Simulation summary

SrLaCuO4 (I4mm), neutral vacant oxygen site (Va(O)) (next to 1 Cu and 1 La), 35-atom supercell; DFT (PBE); electronic density of states near the Fermi level (within about 0.4 eV) 0.260 states/eV per atom